Simulation summary

Task: estimate the HSE06 result for RbFeRu2O8 (C2/m).
Answer: calculated VBM–CBM gap 1.78 eV